Computed values

Formula, Symmetry, Case, Functional, Remark, Result
Si3Ge (P-4m2) doped with antimony to 1.9×10²⁰ cm⁻³ (1.56% of the germanium sites), -, "ordered alloy phase, periodic dopants in the neutral charge state, undoped r2SCAN lattice vectors, spin-orbit effects omitted", LAK on r2SCAN geometries, not checked against measurements, "doped-to-undoped band velocity ratio at the Fermi surface, corrected for supercell band folding 1; unfolded spectral weight at the Fermi level 97 %; relative Sb weight in the band's Fermi-surface states 2.3 %; wavefunction weight of the undoped band on the replaced atom at k_F 0.6 %"
"Ge(100)-(2×1) bearing one H and one SH per dimer, with the SH groups lined up along one side of the row", -, "etch step (*Ge)2(*GeH)Ge(SH) + HF(g) + H2O(g) → (*Ge)2GeF(SH) + *GeH2 + H2O(g) (HF breaking the Ge-Ge dimer bond, with H2O as the proton's relay), one Ge atom whose starting neighbours are S at 2.26, Ge at 2.45, Ge at 2.46 and Ge at 2.50 Å, A = 1.28 nm²", transition-state theory on r2SCAN+rVV10, this method missed its lab check on barriers, log10 of the rate constant (s⁻¹) from the adsorbed state at 25 °C -13.9; log10 of the rate constant (s⁻¹) from the adsorbed state at 250 °C -3.0; log10 of the rate constant (s⁻¹) from the adsorbed state at 600 °C 2.7
zinc blende AlAs, -, "interstitial Br atom, in the most stable geometry along its diffusion pathway", r2SCAN, not checked against measurements, "algebraically smallest eigenvalue of P_ij, the elastic dipole tensor, in the +1 charge state with E_F at the valence-band edge (positive if the crystal expands) 6.2 eV; intermediate principal value of the elastic dipole tensor (positive = expansive) for charge state +1, Fermi level at the VBM 7.9 eV; largest principal value of the elastic dipole tensor in charge state +1 with the Fermi level at the VBM (positive for lattice expansion) 24.1 eV"
m-HfO2, -, "Ca at the Hf position adjacent to an interstitial Cu atom, charge +2, spin 1/2, about C1 symmetry, nucleus: O with 3 Hf at 2.02 to 2.11 Å, 4.91 Å from the atom with the most spin", DD-PBE0 on HSE06 geometries, -, isotropic hyperfine parameter a for ¹⁷O -2.93 MHz; electron–nuclear dipolar coupling constant T for ¹⁷O (A∥ = A_iso + 2T) -3.69 MHz; electric quadrupole interaction constant eQV_zz/h of O-17 0.57 MHz; integrated spin magnetization in the atom's Voronoi volume 0.020 electrons
SiH4 adsorbed on silicon-terminated TaSi2(10-12) after deposition of 11.8 at./nm² of silicon, -, 1.53 nm² surface supercell, optB88-vdW//rev-vdW-DF2, the same calculation in rev-vdW-DF2 missed its lab check on clean surfaces, adsorption energy E_ads (negative = bound) -0.38 eV
"amorphous-phase SiO2, θ(F) = 4.1 nm⁻²", -, "ligand transfer F* + SiCl(CH3)3 → Cl* + SiF(CH3)3, which hands Cl to a top Si atom (originally bonded to 3 O and 1 F), surface unit cell of 1.45 nm²", rev-vdW-DF2//r2SCAN+rVV10, "not checked against measurements; one patch of a glass that a learned potential made; the surface is metastable, as it has a lower form", "pre-reaction adsorption energy, negative for a bound state -0.36 eV; energy change of reaction, separated reactants to products after desorption 0.16 eV; ΔE from separated reactants to adsorbed products, prior to desorption 0.14 eV; energy to desorb the gaseous product 0.03 eV"
beta-Si3N4, "P63/m, no. 176", "Al at the Si position adjacent to C at the Si position, total magnetization (μB): 1 for q = 0, 0 for q = -1, metastable minimum for q = 0", HISS, such values missed their lab check, FWHM at 0 K of the luminescence from electron capture by a centre of charge 0 0.70 eV
CH3OH* → CH2OH* + H* on EtCp-precovered Rh(211) (1.7 EtCp/nm²), -, 1.78 nm² surface supercell, r2SCAN+rVV10//rev-vdW-DF2, not checked against measurements; the slab's lower magnetic state isn't used, "surface reaction energy ΔE, each adsorbate in its own cell -0.37 eV"
polar orthorhombic (Pca21) HfO2 with Lu on 6.25% of the cation sites and compensating vacancies on 1.56% of the O sites, -, "(001) film at -2% biaxial strain, one quasi-random Hf30Lu2O63 cell, single domain, axis 1 the long one and 3 along the polarization as counted from fluorite", LDA, not checked against measurements, piezoelectric coefficient e33 -0.85 C/m2; piezoelectric coefficient e31 -0.52 C/m2; piezoelectric coefficient e32 -1.36 C/m2; piezoelectric coefficient e15 0.06 C/m2; piezoelectric coefficient e24 0.82 C/m2
amorphous oxide of Ga and Zn in the atomic ratio 5:1, -, "Ga atom (bonded to 4 O and 1 H; to 5 O without the defect; 2.02 Å from the defect) at an O vacancy holding one H (charge +1; as H on metal; the missing O was bonded to 3 Ga; nearest metals Ga at 1.9 Å, Ga at 2.0 Å, Ga at 2.1 Å, Ga at 3.0 Å and Ga at 3.5 Å)", LAK on r2SCAN geometries, such values missed their lab check; a learned potential made the glass, ⁷¹Ga quadrupole coupling constant (C_Q) -21.1 MHz
amorphous Al2O3 on amorphous In3GaZn2O8, -, Al atom (bonded to 4 O at 1.73 to 1.85 Å; 2.5 Å from the defect's centre; 5.1 Å into the amorphous Al2O3 from the interface) at an O vacancy with added F (charge +1; 5.1 Å into the amorphous Al2O3 from the interface) in a stack, PBEsol ΔSCF on HSE06 geometries, atoms' shifts narrowly missed their lab check; one small model of the interface; the frozen core made Al's shifts 12% off in test molecules, "change in the same atom's Al 2p binding energy on introducing the defect 0.65 eV; initial-state component of the Al 2p CLS vs. the same atom in the defect-free cell 0.60 eV; Al 2p chemical shift due to final-state effects, relative to the same atom in the defect-free system 0.05 eV"
Zr at the Σ9 symmetric tilt grain boundary with [1-10] tilt axis and (114) habit plane in fcc Cu, -, "solute on the Cu site 3.6 Å away from the interface plane, boundary area of 1.08 nm² per solute atom", r2SCAN, this method missed its lab check, segregation energy ΔE_seg from a bulk Cu substitutional site (negative if bound) -0.28 eV